## Sc4SeTe2 in R-3m, +0.5% equibiaxial strain in (11-20)
GGA-PBEsol results
near-Fermi-level density of states (DOS, window half-width ≈ 0.2 eV): 1.042 states/eV per atom
strain energy per atom: 0.464 meV atom⁻¹
average in-plane normal stress (+ tensile, − compressive): 0.673 GPa